First-principles data

According to BEEF-vdW on rescaled rev-vdW-DF2 geometries, the nitrogen atom adsorbed on the (100) surface of rhodium (N at 1.7 at./nm², strongest binding site) (remark: the same calculation in rev-vdW-DF2 missed its lab check on pure metals) has an energy change on dissociating gaseous NH3 into one N adatom and 3/2 H2(g) (negative if energy is released) of 0.58 eV.

At the r2SCAN+rVV10 on rescaled rev-vdW-DF2 geometries level, atomic B on the Pt(111) surface (2.1 B atoms/nm², most stable site) (remark: the same calculation in rev-vdW-DF2 missed its lab check on pure metals) shows an energy change on dissociating gaseous BH3 into one B adatom and 3/2 H2(g) (negative if energy is released) of -1.69 eV.

At the r2SCAN+rVV10 level, AlCl3 on clean IrO2(110) (molecular adsorbate, areal density 0.83 nm⁻²) (remark: this method missed its lab check; partly dissociated, with a bond stretched by over 18%; the thin slab distorts) shows an adsorption energy referenced to half a gas-phase Al2Cl6 molecule of -3.55 eV.

According to rev-vdW-DF2, an adatom of phosphorus on the IrAl(110) surface terminated by a mixed aluminum–iridium layer (P at 2.0 at./nm², strongest binding site) (remark: this method missed its lab check on pure metals) has an energy change on dissociating gaseous PH3 into one P adatom and 3/2 H2(g) (negative if energy is released) of -1.11 eV.

According to r2SCAN+rVV10, AlMe2Cl adsorbed on Si(100)-(2×1), with one OH and one H on each dimer, and every OH on the same side of the row (molecular adsorbate, areal density 0.85 nm⁻²) (remark: not checked against measurements) has an adsorption energy referenced to ½ [Me2AlCl]2 of -0.90 eV.

According to rev-vdW-DF2, atomic silicon adsorbed on the aluminum-terminated (110) surface of Al3Ta (Si at 1.4 at./nm², strongest binding site) (remark: this method missed its lab check on pure metals; metastable, as a structure with a displaced host atom lies lower) has an adsorption energy (Si taken from solid Si, negative if exothermic) of 0.62 eV.

At the r2SCAN+rVV10 level, the reaction GaCH3(g) → GaCH3* (adsorption of a growth species) on bare GaN(000-1)-2×2 surface with Ga adatoms (1.05 nm² surface cell) (remark: not checked against measurements; a bond of the slab itself opens; includes a rearrangement of the surface) shows an adsorbate binding energy E_b (negative if bound) of -3.46 eV.

At the r2SCAN+rVV10 level, AlMe2Cl adsorbed on bare cubic TaN(100), distorted (molecular adsorbate, areal density 0.65 nm⁻²) (remark: this method missed its lab check; the thin slab distorts; the surface is metastable, as it has a lower form) shows an adsorption energy referenced to ½ [Me2AlCl]2 of -2.08 eV.

At the rev-vdW-DF2//r2SCAN+rVV10 level, AlCl3 on pristine rutile-type GeO2(110) (molecular adsorbate, areal density 0.93 nm⁻²) (remark: not checked against measurements; depends on the slab's thickness) shows an adsorption energy referenced to half a gas-phase Al2Cl6 molecule of -1.65 eV.

According to HSE06-D3(BJ) on r2SCAN+rVV10 geometries, one CO molecule on free-standing monolayer h-BN with a four-atom hole (one N and its three neighbours) whose 6 rim atoms are replaced by O (remark: r2SCAN+rVV10 missed its lab check on the few such cases measured) has a physisorption energy E_phys (negative if exothermic) of -0.156 eV.

According to HSE06-D3(BJ) on r2SCAN+rVV10 geometries, one Xe atom on free-standing monolayer h-BN with a triangular nine-atom hole (six B and three N) whose 9 rim atoms each carry one H (remark: r2SCAN+rVV10 missed its lab check on the few such cases measured) has a physisorption energy E_phys (negative if exothermic) of -0.240 eV.

At the RPBE-D3//r2SCAN+rVV10 level, AlMe2Cl adsorbed on bare α-Al2O3(1-102) (molecular adsorbate, areal density 0.82 nm⁻²) (remark: not checked against measurements) shows an adsorption energy referenced to ½ [Me2AlCl]2 of -2.02 eV.

According to BEEF-vdW on rescaled rev-vdW-DF2 geometries, atomic P on the stepped Mo(321) surface (P at 1.8 at./nm², strongest binding site) (remark: the same calculation in rev-vdW-DF2 missed its lab check on pure metals) has an energy change on dissociating gaseous PH3 into one P adatom and 3/2 H2(g) (negative if energy is released) of -2.59 eV.

At the RPBE level, BH3 adsorbed on Ir(111)-(2×2)-O with 0.25 ML O in fcc hollows (molecular adsorbate, areal density 0.98 nm⁻²) (remark: not checked against measurements; at best metastable, as a reacted form is lower in r2SCAN+rVV10) shows an adsorption energy referenced to half a gas-phase B2H6 molecule of -0.16 eV.

At the rev-vdW-DF2//r2SCAN+rVV10 level, AlMe3 adsorbed on amorphous SiO2 with 4.1 OH per nm² (molecular adsorbate, areal density 0.69 nm⁻²) (remark: the same calculation in r2SCAN+rVV10 missed its lab check; one small patch, and a learned potential made the glass; the surface is metastable, as it has a lower form; at best metastable, as a reacted form is lower in r2SCAN+rVV10) shows an adsorption energy relative to ½ Al2Me6 of -0.51 eV.

At the RPBE-D3(0) on r2SCAN+rVV10 geometries level, one CO molecule on free-standing nanoporous graphene (one C6 ring removed, 6 edge atoms each passivated by one H) (remark: r2SCAN+rVV10 missed its lab check on the few such cases measured) shows a physisorption energy E_phys (negative if exothermic) of -0.198 eV.

According to rev-vdW-DF2//r2SCAN+rVV10, the reaction GaCl(g) → GaCl* (adsorption of a growth species) on clean AlN(11-20) (1.07 nm² cell) (remark: not checked against measurements) has an adsorption energy (negative if bound) of -2.01 eV.

At the r2SCAN+rVV10 level, AlMe3 adsorbed on bare Ni(111) (coverage 1.20 per nm², intact) (remark: this method missed its lab check; at best metastable, as a reacted form is lower in r2SCAN+rVV10) shows an adsorption energy relative to ½ Al2Me6 of -1.14 eV.

According to r2SCAN+rVV10 on rescaled rev-vdW-DF2 geometries, atomic H on the Si-terminated CoSi2(111) surface (2.0 H atoms/nm², most stable site) (remark: the same calculation in rev-vdW-DF2 missed its lab check on pure metals; the thin clean slab is slightly more stable with its upper planes slid) has an adsorption energy of H relative to ½ H2(g) (negative = exothermic) of -0.52 eV.

At the RPBE on rescaled rev-vdW-DF2 geometries level, the carbon atom adsorbed on the (0001) surface of ruthenium (C at 1.7 at./nm², strongest binding site) (remark: the same calculation in rev-vdW-DF2 missed its lab check on pure metals) shows an adsorption energy of carbon with respect to gaseous CH4 less 2 H2 (negative values are exothermic) of 1.43 eV.

At the r2SCAN+rVV10 level, one HF molecule on free-standing monolayer 1H-WS2 with two S vacancies, one in each face and as close as they can be (remark: r2SCAN+rVV10 missed its lab check on the few such cases measured; the molecule can also react with the sheet) shows a physisorption energy E_phys (negative if exothermic) of -0.262 eV.

At the r2SCAN+rVV10 level, AlMe3 adsorbed on hydroxylated wurtzite ZnO(0001), with 5.6 bridging OH per nm² (molecular adsorbate, areal density 0.92 nm⁻²) (remark: not checked against measurements; partly dissociated, with a bond stretched by over 18%; the slab has an unscreened polarization field; at best metastable, as a reacted form is lower in r2SCAN+rVV10; a bond of the surface opens) shows an adsorption energy relative to ½ Al2Me6 of -1.75 eV.

According to RPBE-D3//r2SCAN+rVV10, AlMe2Cl adsorbed on a free monolayer of MoS2 (molecular adsorbate, areal density 0.72 nm⁻²) (remark: not checked against measurements) has an adsorption energy referenced to ½ [Me2AlCl]2 of -0.05 eV.

At the rev-vdW-DF2//r2SCAN+rVV10 level, BH3/a-HfO2 with 6.7 surface OH groups per nm² (molecular adsorbate, areal density 0.84 nm⁻²) (remark: not checked against measurements; one small patch, and a learned potential made the glass) shows an adsorption energy referenced to half a gas-phase B2H6 molecule of -0.74 eV.